Relaxed structures from a DFT study of Ga on Hf's site near the interface of amorphous HfO2 on amorphous InGaZnO4

They can include metastable forms and reference structures, such as a clean host or a free molecule. Learned potentials proposed many of the starting structures, and made any amorphous part.

A periodic cell (Ga20Hf40In20O160Zn20), relaxed in r2SCAN:
260
Lattice="11 0 0 0 11 0 0 0 26.3517" pbc="T T T"
O 7.865 1.008 0.044
O 6.056 8.363 0.117
In 1.712 9.243 0.244
O 5.157 0.033 0.441
O 4.356 5.636 0.411
O 10.207 5.47 0.616
Ga 0.831 4.289 0.713
O 3.44 8.209 0.652
Zn 5.213 1.975 1.029
In 9.486 2.134 0.96
O 0.223 7.814 1.023
O 7.624 9.78 1.507
O 7.151 5.421 1.691
Zn 6.951 7.487 1.653
In 4.809 9.544 1.844
O 0.707 10.214 1.808
In 1.819 0.993 1.94
O 1.781 5.348 1.934
In 9.673 9.509 1.863
O 0.681 2.795 1.952
Zn 7.268 0.575 2.141
Ga 8.986 5.487 2.149
O 3.608 2.107 2.164
In 3.648 6.525 2.232
O 8.794 7.445 2.23
O 6.632 2.409 2.309
Ga 0.683 6.781 2.493
O 9.257 0.79 2.648
O 9.202 3.644 2.626
O 5.332 7.732 2.798
O 3.158 10.418 2.815
Zn 2.967 3.708 2.955
Zn 6.225 4.178 2.997
O 2.014 7.825 3.1
O 4.489 4.861 3.432
O 5.811 10.838 3.395
O 10.43 5.907 3.535
Ga 1.581 9.587 3.613
Zn 4.186 0.902 3.728
In 0.081 3.826 3.792
Zn 8.181 2.457 3.933
O 10.359 9.235 3.911
O 1.185 0.579 4.074
O 7.635 5.996 4.518
In 9.106 7.574 4.517
In 10.16 0.329 4.622
O 1.967 4.013 4.576
In 5.757 7.21 4.802
O 7.292 8.667 4.946
Ga 6.8 10.389 4.867
O 6.732 3.307 4.988
O 3.637 6.786 4.973
O 8.133 0.7 5.221
O 10.148 2.626 5.19
O 3.69 1.731 5.376
O 2.05 9.413 5.451
In 3.644 4.769 5.6
Ga 7.249 4.826 5.897
In 1.99 0.621 6.111
Zn 5.37 2.195 6.083
Ga 2.98 7.988 6.159
O 5.937 0.102 6.342
O 5.628 5.613 6.348
O 9.919 7.516 6.463
O 10.945 10.745 6.512
O 4.752 8.465 6.714
Zn 0.374 8.805 6.807
Ga 10.608 3.067 6.945
Ga 7.709 1.002 7.095
O 0.061 4.78 7.424
O 8.32 4.913 7.399
O 1.81 7.454 7.459
Ga 4.854 10.139 7.491
O 0.968 1.935 7.634
O 3.246 4.498 7.637
Ga 9.75 6.11 7.593
O 6.433 2.277 7.7
O 3.12 10.726 7.722
O 9.164 2.188 7.774
Zn 5.553 6.969 7.76
Zn 1.716 5.621 8.119
O 8.442 10.609 8.06
In 10.372 0.424 8.474
O 7.2 7.289 8.714
In 7.779 3.496 8.93
O 0.569 9.565 8.863
O 5.721 10.412 9.075
Zn 2.007 2.296 9.187
Ga 4.179 4.541 9.305
O 4.505 6.451 9.298
O 10.265 6.68 9.342
In 7.565 9.215 9.287
Ga 2.355 10.009 9.271
Zn 5.489 1.406 9.438
O 3.92 2.676 9.582
O 3.627 8.907 10.003
O 6.074 4.49 10.086
Ga 10.892 8.34 10.084
O 2.394 5.406 10.176
O 2.155 0.475 10.322
O 7.152 1.995 10.286
O 10.049 0.969 10.457
O 8.997 3.986 10.615
In 6.338 6.606 10.567
Ga 3.146 7.154 10.566
O 9.277 9.044 10.647
Ga 9.633 5.703 10.787
O 1.34 2.759 11.003
O 1.381 7.917 11.108
O 6.487 8.783 11.142
Ga 4.913 9.863 11.074
O 5.098 0.679 11.344
In 8.228 0.623 11.351
Zn 0.621 0.644 11.559
In 3.408 1.829 11.583
Zn 6.749 3.362 11.713
Ga 1.708 4.417 11.685
O 8.192 6.44 11.655
O 4.555 6.75 11.932
O 10.972 5.213 11.96
O 3.516 3.904 12.187
In 9.829 3.237 12.452
In 8.564 8.457 12.575
O 0.325 10.01 12.623
O 4.193 9.409 12.745
O 7.907 2.18 12.916
Ga 4.492 5.211 12.905
Ga 1.05 8.36 12.973
O 8.161 10.536 13.107
O 6.234 4.55 13.236
O 10.777 1.606 13.264
O 2.702 1.052 13.382
O 10.39 7.515 13.414
Zn 5.492 8.202 13.374
O 1.992 6.715 13.478
O 1.213 3.974 13.628
Zn 7.806 5.818 13.693
O 7.194 7.614 13.857
Zn 10.2 10.758 13.926
O 9.368 4.615 14.07
Zn 3.307 10.332 14.125
Hf 0.209 5.749 14.151
Hf 1.447 2.162 14.447
Hf 7.468 1.041 14.656
O 4.255 5.506 14.745
O 1.876 8.887 14.756
O 5.703 2.328 15.097
Hf 3.002 7.139 15.246
O 4.713 8.215 15.252
Hf 5.716 4.296 15.411
O 9.006 10.958 15.473
O 0.722 0.387 15.573
O 6.089 10.905 15.681
O 8.469 2.438 15.783
O 2.909 2.643 15.852
O 7.348 5.31 15.895
O 1.655 5.671 15.87
O 0.15 2.871 15.955
O 10.209 6.065 15.976
O 3.418 10.717 16.062
Hf 9.201 4.336 16.281
Hf 4.53 1.311 16.491
Hf 10.072 1.236 16.607
O 7.586 8.371 16.713
Hf 5.806 9.111 16.662
Hf 1.382 9.788 16.666
O 2.474 7.873 17.135
O 10.874 8.338 17.09
O 5.37 4.302 17.36
Hf 1.794 3.407 17.454
Hf 0.652 6.484 17.459
O 10.908 4.368 17.694
O 5.181 7.418 17.857
Hf 9.056 8.923 17.939
O 10.474 10.67 17.864
O 5.843 1.479 18.021
Hf 6.722 6.079 18.111
O 8.355 4.629 18.161
O 3.48 2.309 18.261
O 2.279 10.299 18.346
O 9.402 2.068 18.359
O 5.13 9.916 18.502
O 1.055 2.025 18.646
O 2.147 5.186 18.565
O 7.993 10.52 18.597
O 8.166 7.297 18.98
Hf 3.591 8.502 18.967
Hf 5.225 3.212 19.137
O 10.613 6.118 19.319
Hf 9.892 3.856 19.353
Hf 2.561 0.888 19.639
O 1.678 7.795 19.62
Hf 6.298 0.238 19.726
Hf 9.628 0.496 19.666
O 5.887 5.289 19.704
O 10.004 8.94 19.915
O 6.874 2.511 20.125
O 4.566 1.275 20.36
Hf 1.41 5.789 20.374
O 0.48 0.22 20.606
O 4.264 7.557 20.603
O 2.991 9.921 20.597
O 0.482 4.039 20.73
Hf 9.358 7.109 20.684
O 4.171 3.813 20.775
O 8.685 4.984 20.797
O 9.612 2.319 20.861
O 8.082 0.221 20.969
Hf 0.908 9.165 20.992
O 2.279 1.987 21.383
O 5.973 9.901 21.396
Hf 4.688 5.676 21.561
O 0.235 7.154 21.688
Hf 7.529 3.397 21.771
O 7.881 7.828 21.824
Hf 0.391 2.225 21.884
O 2.58 5.932 21.974
O 9.209 5.41 22.138
Hf 4.192 9.211 22.231
Hf 4.114 2.298 22.317
O 6.564 5.13 22.289
Hf 7.869 9.812 22.417
O 9.996 9.527 22.527
O 2.11 8.723 22.592
O 4.03 0.19 22.823
O 6.166 2.363 22.84
O 5.077 7.314 23.025
O 4.169 4.252 23.201
O 0.599 0.748 23.419
O 8.651 2.938 23.393
Hf 1.556 6.973 23.432
O 0.399 3.321 23.537
Hf 7.113 6.754 23.456
O 8.491 0.08 24.017
O 7.134 8.756 24.078
O 3.258 2.075 24.288
Hf 10.364 10.364 24.352
Hf 9.727 4.315 24.503
O 0.118 5.955 24.464
O 3.997 9.207 24.472
O 6.097 0.311 24.562
Hf 7.243 2.012 24.686
O 8.625 6.2 24.729
O 2.961 6.299 24.675
O 0.604 8.558 24.839
Hf 4.104 0.184 24.867
O 5.937 5.87 24.916
Hf 1.193 1.941 25.009
Hf 3.92 4.315 25.166
Hf 4.581 7.383 25.359
O 5.538 3.038 25.715
Hf 10.149 7.226 25.749
O 8.217 3.584 25.762
O 9.238 9.124 25.816
Hf 7.229 10.001 25.793
O 10.765 0.698 25.892
O 10.722 3.206 25.907
O 2.194 3.643 25.967
O 2.354 0.314 26.072
Zn 6.707 4.741 26.312

A periodic cell (Ga41Hf79In40O320Zn40, charge +1), relaxed in HSE06:
520
Lattice="11 11 0 -11 11 0 0 0 26.3517" pbc="T T T"
O 7.892 12.026 0.015
O -4.953 8.392 0.12
O 6.088 8.392 0.083
O -3.117 11.998 0.092
In 1.716 20.277 0.225
In 1.73 9.27 0.255
O 4.413 5.67 0.388
O 4.371 16.702 0.416
O -5.857 11.093 0.486
O 5.172 11.072 0.454
O 3.466 8.242 0.62
Ga 0.86 4.302 0.722
O -7.567 8.257 0.651
Ga 0.882 15.312 0.691
O -0.693 16.533 0.73
In -1.479 2.125 0.88
O -0.618 5.564 0.865
In -1.467 13.133 0.909
Zn -5.79 13.012 1.034
Zn 5.214 13.007 0.982
O 0.214 7.926 1.128
O 0.189 18.89 1.055
O 7.712 9.77 1.447
O -3.336 9.746 1.532
Zn -4.02 7.495 1.62
Zn 6.973 7.488 1.596
O -3.815 5.417 1.701
O -3.81 16.42 1.661
In 4.833 9.548 1.785
In -6.17 9.55 1.806
In -1.284 20.462 1.843
O 0.731 21.244 1.831
In -1.29 9.502 1.868
O 0.747 10.262 1.85
In -9.131 12.008 1.903
In 1.87 12.013 1.908
O 1.821 16.37 1.937
O 0.773 2.823 1.996
O 1.862 5.354 1.957
Zn 7.27 11.563 2.023
O 0.76 13.83 1.969
In 3.66 6.573 2.142
Zn -3.732 11.567 2.079
Ga -1.991 5.495 2.222
O -7.374 13.135 2.21
O 3.631 13.128 2.182
Ga -1.988 16.487 2.164
In 3.648 17.581 2.176
O -2.205 7.427 2.32
O 6.599 13.397 2.341
O -2.219 18.425 2.3
O -4.39 13.413 2.371
Ga 0.681 6.745 2.484
Ga 0.67 17.774 2.459
O -1.763 3.66 2.633
O -1.764 14.654 2.622
O -1.754 11.873 2.672
O 9.23 11.896 2.664
O -5.658 7.741 2.782
O 5.349 7.737 2.759
O -7.806 10.43 2.808
O 3.206 10.426 2.803
Zn 2.953 3.768 2.912
Zn 2.951 14.754 2.896
Zn -4.792 15.215 2.922
Zn 6.189 15.193 2.908
O 2.021 7.817 3.092
O 1.995 18.825 3.095
O -5.153 10.832 3.396
O 5.868 10.818 3.366
O 4.488 15.883 3.449
O 4.507 4.902 3.455
O -0.518 5.908 3.63
Ga -9.366 9.606 3.572
Ga 1.644 9.597 3.57
O -0.536 16.906 3.567
Zn -6.777 11.91 3.71
Zn 4.246 11.908 3.686
In 0.1 3.824 3.792
Zn -2.849 13.439 3.847
Zn 8.143 13.427 3.809
In 0.097 14.829 3.775
O -0.696 9.276 3.927
O -0.716 20.263 3.91
O -9.793 11.572 4.08
O 1.219 11.594 4.087
O -3.346 5.989 4.543
In -1.892 7.586 4.521
O -3.358 16.97 4.539
In -1.908 18.572 4.509
O 1.992 4.015 4.588
In 10.178 11.348 4.581
In -0.809 11.353 4.593
O 1.984 15.02 4.565
In 5.772 7.166 4.734
In -5.218 7.181 4.75
Ga 6.831 10.362 4.84
Ga -4.166 10.37 4.852
O 3.675 6.843 4.968
O -3.724 8.64 4.976
O 7.264 8.627 4.961
O -4.226 14.263 5.041
O 6.777 14.269 5.007
O 3.673 17.837 4.953
O -0.775 2.614 5.196
O 8.169 11.645 5.236
O -2.827 11.656 5.242
O -0.792 13.634 5.19
O -8.942 9.418 5.422
O 2.063 9.428 5.423
O -7.267 12.673 5.402
O 3.745 12.685 5.373
In 3.616 15.843 5.545
In 3.615 4.851 5.561
Ga -3.749 4.803 5.887
Ga -3.757 15.804 5.908
Zn 5.436 13.145 6.047
Ga -8.003 8.017 6.14
Ga 3 8.027 6.148
In -8.995 11.595 6.084
In 2.018 11.611 6.082
Zn -5.574 13.14 6.073
O -5.373 5.602 6.304
O -5.028 11.077 6.334
O 5.967 11.074 6.319
O -5.376 16.61 6.315
O -1.094 18.474 6.448
O -1.088 7.49 6.461
O -0.041 10.739 6.493
O -0.049 21.725 6.486
O -6.253 8.467 6.725
O 4.743 8.478 6.742
Zn 0.374 8.789 6.764
Zn 0.367 19.776 6.76
Ga -0.361 3.035 6.942
Ga -0.366 14.039 6.94
Ga -3.264 11.967 7.091
Ga 7.734 11.966 7.083
O 0.065 4.749 7.437
O -2.68 4.889 7.393
O 1.805 7.431 7.387
O 0.055 15.753 7.436
O -2.691 15.888 7.416
O 1.802 18.424 7.38
Ga -6.133 10.138 7.477
Ga 4.865 10.151 7.479
O 0.997 1.9 7.6
O 3.282 4.524 7.581
Ga -1.242 6.079 7.581
O 0.998 12.915 7.6
O 3.274 15.515 7.563
Ga -1.254 17.08 7.591
Zn -5.457 6.953 7.731
Zn 5.543 6.965 7.736
O -7.879 10.692 7.696
O 3.122 10.716 7.702
O -4.527 13.236 7.714
O 6.471 13.242 7.69
O -1.809 2.16 7.761
O -1.809 13.165 7.771
Zn 1.73 5.616 8.104
O -2.55 10.586 8.075
O 8.445 10.588 8.075
Zn 1.725 16.609 8.099
In -0.615 11.377 8.436
In 10.386 11.374 8.428
O -3.835 7.293 8.704
O 7.172 7.301 8.704
O 0.583 9.535 8.834
O 0.576 20.524 8.835
In -3.202 3.455 8.919
In -3.201 14.449 8.943
O -5.264 10.405 9.044
O 5.734 10.428 9.045
Zn 2.033 2.26 9.154
Zn 2.016 13.264 9.171
Ga 4.194 4.545 9.275
O 4.509 6.441 9.282
O -0.762 6.665 9.325
In -3.45 9.201 9.279
In 7.539 9.209 9.28
Ga -8.646 9.994 9.253
Ga 2.357 10.007 9.26
Ga 4.191 15.539 9.25
O 4.489 17.432 9.263
O -0.774 17.657 9.337
Zn -5.491 12.392 9.457
Zn 5.491 12.409 9.452
O -7.062 13.692 9.541
O 3.921 13.699 9.554
O -7.39 8.899 10.007
O 3.622 8.913 10
O -4.895 15.491 10.027
O 6.099 15.487 9.994
O 2.392 5.418 10.125
Ga -0.111 8.323 10.059
O 2.365 16.407 10.12
Ga -0.125 19.323 10.068
O -8.854 11.471 10.272
O 2.143 11.478 10.286
O -3.828 12.968 10.313
O 7.173 12.965 10.282
O -0.907 0.913 10.387
O -0.917 11.904 10.396
Ga 3.132 18.137 10.547
O -2.01 3.972 10.606
In -4.689 6.604 10.552
In 6.324 6.614 10.558
Ga 3.151 7.153 10.558
O -1.729 9.015 10.6
O -1.742 20.022 10.605
O -2.039 14.967 10.663
Ga -1.393 5.697 10.781
Ga -1.407 16.692 10.798
O 1.376 2.765 10.943
O 1.348 13.763 10.961
O 1.38 7.923 11.073
O -4.526 8.786 11.095
O 6.461 8.799 11.096
Ga -6.101 9.843 11.09
Ga 4.893 9.868 11.095
O 1.361 18.9 11.081
O -5.975 11.667 11.291
O 5.02 11.694 11.3
In -2.663 11.715 11.407
In 8.334 11.698 11.371
Ga 1.708 4.418 11.64
O -2.84 6.443 11.614
Zn -10.355 11.628 11.55
Zn 0.633 11.654 11.564
In -7.612 12.859 11.558
In 3.369 12.864 11.584
O -2.84 17.457 11.627
Zn -4.191 14.416 11.713
Zn 6.778 14.385 11.687
Ga 1.67 15.424 11.651
O -0.014 5.215 11.898
O -6.474 6.743 11.868
O 4.548 6.75 11.896
O -0.046 16.216 11.94
O 3.515 3.935 12.139
O 3.452 14.934 12.173
In -1.144 3.272 12.473
In -2.42 8.47 12.538
O 0.301 10.005 12.599
In -1.161 14.297 12.558
In -2.43 19.47 12.551
O 0.28 20.973 12.569
O -6.773 9.425 12.773
O 4.196 9.442 12.766
Ga 4.478 5.231 12.907
O -3.07 13.209 12.939
O 7.938 13.204 12.887
Ga 4.446 16.236 12.886
Ga 1.042 8.369 12.956
O 8.114 10.541 13.023
Ga 1.029 19.343 12.964
O -2.855 10.541 13.052
O 6.174 15.558 13.143
O -0.209 1.606 13.185
O -0.231 12.607 13.22
O -4.789 15.567 13.214
O -0.616 7.513 13.338
O -8.34 12.054 13.319
Zn 5.488 8.257 13.438
O 2.65 12.071 13.358
O -0.635 18.511 13.398
O 1.998 6.748 13.451
Zn -5.474 8.282 13.476
O 1.972 17.716 13.465
O 1.197 3.964 13.58
O 1.129 14.954 13.624
Zn -3.25 5.828 13.7
O -3.77 7.666 13.831
O 7.2 7.66 13.825
Zn -3.242 16.847 13.788
Zn 10.277 10.765 13.95
O -1.607 4.645 13.988
Zn -0.749 10.77 13.965
Hf 0.223 5.764 14.118
Zn -7.716 10.356 14.13
O -1.649 15.652 14.089
Zn 3.272 10.355 14.152
Hf 0.199 16.761 14.183
Hf 1.453 2.165 14.451
Hf 1.425 13.161 14.493
Hf 7.443 12.024 14.629
O 4.249 5.537 14.731
Hf -3.552 12.037 14.687
O 4.241 16.546 14.711
O 1.863 19.897 14.726
O 1.832 8.899 14.762
O -5.315 13.314 15.121
O 5.673 13.322 15.073
Hf 2.973 7.17 15.259
O -6.283 8.232 15.308
O 4.685 8.246 15.276
Hf 2.984 18.173 15.254
O 8.983 10.939 15.406
O -2.005 10.977 15.444
Hf -5.329 15.289 15.438
Hf 5.673 15.292 15.4
O -10.312 11.367 15.501
O 0.677 11.377 15.572
O -3.652 5.25 15.665
O -4.892 10.878 15.735
O 6.084 10.906 15.688
O 8.463 13.412 15.71
O 1.64 5.697 15.824
O -2.555 13.43 15.806
O -8.103 13.648 15.846
O -3.675 16.285 15.847
O 0.133 2.844 15.917
O -0.795 6.069 15.904
O 2.872 13.667 15.87
O 1.621 16.724 15.85
O -7.623 10.767 16.046
O 0.114 13.865 15.98
O -0.815 17.042 15.996
O 3.393 10.761 16.07
Hf -1.812 4.33 16.189
Hf -1.829 15.329 16.328
Hf -6.466 12.301 16.542
Hf 4.528 12.329 16.514
Hf -0.967 1.227 16.565
Hf -0.96 12.229 16.644
Hf 5.772 9.128 16.717
Hf -9.651 9.79 16.683
Hf 1.311 9.761 16.714
O 7.511 8.284 16.774
Hf -5.167 9.069 16.757
O -3.463 8.156 16.935
O 2.404 7.884 17.137
O 2.429 18.9 17.123
O -0.157 19.328 17.073
O -0.191 8.312 17.156
O 5.4 15.307 17.336
Hf 0.598 6.444 17.443
O -5.655 15.297 17.361
Hf 1.777 3.389 17.468
Hf 1.757 14.384 17.515
Hf 0.625 17.487 17.481
O -0.111 4.375 17.634
O -0.14 15.355 17.746
O 10.488 10.661 17.797
O -5.893 7.433 17.897
O 5.106 7.453 17.872
O -0.565 10.655 17.893
Hf -1.972 19.911 17.945
O -2.688 4.665 17.951
O 5.846 12.493 18.03
O -5.138 12.484 18.067
Hf -4.259 6.134 18.167
Hf -1.947 8.815 18.164
O -2.7 15.684 18.168
Hf -4.294 17.171 18.154
O -1.636 2.04 18.294
O -8.721 10.297 18.337
O -7.514 13.295 18.264
O 3.486 13.329 18.274
O 2.25 10.272 18.354
O -1.608 13.104 18.379
O 2.107 5.182 18.542
O -5.88 9.932 18.526
O 5.096 9.946 18.523
O 7.981 10.528 18.534
O 1.051 2.006 18.634
O -3.021 10.473 18.64
O 1.069 12.938 18.62
O 2.07 16.206 18.572
Hf -7.455 8.513 19.002
Hf 3.526 8.525 19.003
O -2.877 18.347 19.035
O -2.886 7.217 19.189
Hf -5.758 14.23 19.162
Hf 5.24 14.23 19.151
Hf -1.164 3.832 19.299
O -0.412 6.122 19.317
O -0.486 17.153 19.333
Hf -1.189 14.935 19.419
Hf 9.662 11.471 19.629
O 1.645 18.788 19.624
O -5.172 5.311 19.696
O 1.647 7.791 19.686
Hf 6.321 11.258 19.737
Hf -1.397 11.53 19.68
Hf -8.445 11.868 19.663
Hf 2.585 11.861 19.658
O -5.169 16.346 19.692
Hf -4.709 11.231 19.768
O -1.003 19.995 19.869
O -1.03 8.863 20.015
O 6.856 13.506 20.167
O -4.106 13.595 20.169
Hf 1.384 5.786 20.367
O -6.419 12.287 20.384
O 4.573 12.269 20.362
Hf 1.317 16.82 20.406
O -2.38 4.807 20.525
Ga -1.621 18.209 20.501
O -6.756 7.598 20.648
O 4.241 7.592 20.628
O -8.01 9.932 20.601
O 2.979 9.937 20.611
O -10.481 11.214 20.582
O 0.422 11.216 20.647
O 0.442 4.039 20.711
O 0.474 15.014 20.699
O -1.324 2.245 20.769
O -6.836 14.818 20.773
O 4.188 14.814 20.791
Hf -1.736 6.721 20.891
O 8.124 11.159 20.923
O -1.408 13.358 20.874
O -2.912 11.224 21
O -2.171 16.102 21.03
Hf 0.826 20.155 21.027
Hf 0.772 9.134 21.053
O -5.006 9.898 21.434
O 6.031 9.854 21.402
O -8.717 12.998 21.386
O 2.28 12.971 21.373
Hf 4.667 5.693 21.557
Hf 4.669 16.707 21.579
Hf -3.435 3.538 21.738
O 0.156 18.112 21.689
O 0.174 7.014 21.756
Hf -3.421 14.414 21.847
O -2.822 18.733 21.832
Hf 0.386 2.244 21.857
O -3.093 7.811 21.874
Hf 0.395 13.205 21.869
O 2.56 5.917 21.973
O 2.539 16.928 21.965
Hf -6.812 9.207 22.241
Hf 4.206 9.208 22.207
O -4.492 16.113 22.249
O -4.496 5.186 22.274
Hf 7.965 9.712 22.338
Hf -6.877 13.31 22.314
Hf 4.141 13.315 22.308
Hf -3.096 9.759 22.418
O -2.011 16.146 22.459
O -0.852 20.59 22.497
O 2.085 8.672 22.59
O -0.93 9.525 22.584
O 2.101 19.701 22.583
O -6.953 11.214 22.843
O 4.068 11.194 22.81
O -2.052 5.592 22.858
O -4.817 13.384 22.896
O 6.16 13.425 22.864
O 5.142 7.311 23.006
O -5.917 7.366 23.072
O 4.159 4.252 23.198
O 4.13 15.268 23.202
O -2.313 2.871 23.294
O 0.611 0.806 23.432
Hf 1.548 6.948 23.441
O 0.611 11.765 23.449
O -2.303 13.758 23.437
Hf -3.764 17.682 23.373
Hf 1.538 17.964 23.409
O 0.389 3.37 23.523
Hf -3.748 6.687 23.544
O 0.43 14.319 23.522
O 7.209 8.696 24.012
O 8.516 10.997 23.988
O -3.763 8.717 24.12
O -2.495 11.021 24.068
O -7.739 13.099 24.306
O 3.27 13.055 24.281
Hf -0.588 21.382 24.333
Hf -1.318 4.4 24.356
O 4.036 9.21 24.433
Hf -0.596 10.376 24.393
Hf -1.264 15.281 24.425
O -7.035 9.247 24.491
O 0.141 16.934 24.504
O 0.115 5.991 24.587
O -4.884 11.268 24.601
O 6.13 11.298 24.561
Hf 7.255 13.022 24.599
O 3.001 6.311 24.667
Hf -3.738 12.963 24.693
O 2.959 17.34 24.678
Hf 4.138 11.184 24.839
O -2.359 17.175 24.824
O -5.11 5.826 24.878
O 0.632 8.594 24.898
Hf -6.885 11.212 24.873
O -5.011 16.863 24.869
O 0.63 19.565 24.857
Hf 1.182 2.025 24.991
Hf 1.238 12.984 24.993
Hf 3.953 4.324 25.152
O -2.495 6.318 25.248
Hf 3.994 15.353 25.161
Hf -6.415 7.411 25.297
Hf 4.65 7.385 25.27
O -2.772 3.599 25.633
Hf 7.31 9.984 25.709
O -5.441 14.052 25.74
O 5.559 14.053 25.709
O -2.737 14.556 25.747
Hf -0.822 18.205 25.742
Hf -3.701 9.97 25.789
O -1.711 20.116 25.786
O -0.221 0.747 25.891
O -0.269 3.286 25.934
Hf -0.826 7.23 25.862
O -1.683 9.192 25.91
O -0.197 11.764 25.931
O -0.234 14.266 25.907
O 2.23 3.672 25.986
O 2.26 14.658 25.982
O -8.644 11.34 26.104
O 2.385 11.314 26.088
Zn -4.135 4.847 26.245
Zn -4.214 15.76 26.246
